DFT results

fcc Cu (perfect crystal), loaded normal to the (-1-15) plane at 0 K, laterally constrained and unsheared, in its minimal cell (no slip allowed) | r2SCAN | mean lateral stress (at the highest normal stress, tension positive): 16.4 GPa
Σ11 (113)[1-10] symmetric tilt grain boundary in fcc Ir, T = 0 K, tension ⊥ GB, fixed transverse cell, 22-site bicrystal, min. width 2.7 Å, GB–GB distance 13 Å, E_cut = 450 eV | r2SCAN (remark: less sure, as a step didn't converge; a rearranged structure's, as it gave way in part first, so it may depend much on the loading steps) | mean lateral stress (at the highest normal stress, tension positive): 19.0 GPa | shear stress on the boundary plane (at the highest normal stress): 0.0 GPa